Simulation summary

[DFT-r2SCAN] Pt2Al in No. 139 (remark: without LO-TO splitting): highest phonon wavenumber at q = 0 (without LO–TO splitting) = 353 cm⁻¹
[DFT-PBE] SnSiGe in No. 8 (remark: without LO-TO splitting): highest phonon wavenumber at q = 0 (without LO–TO splitting) = 377 cm⁻¹
[PET-OMat-S (machine-learned potential)] alpha′-Ag3In in Pm-3m (remark: without LO-TO splitting): highest phonon wavenumber at q = 0 (without LO–TO splitting) = 138 cm⁻¹
[MACE-MPA-0 (machine-learned potential)] Ga3Al2As3Bi2 in No. 160 (remark: without LO-TO splitting): highest phonon wavenumber at q = 0 (without LO–TO splitting) = 333 cm⁻¹